Simulation summary

* Ni substituting for Al at the Σ3 (112)[1-10] symmetric tilt grain boundary in CsCl-type RuAl, segregant areal density 1.15 nm^-2: PBEsol (remark: not checked against measurements; a lower, rearranged form isn't counted) segregation energy from the same sort of site in bulk RuAl (negative if bound) (most stable site) -0.26 eV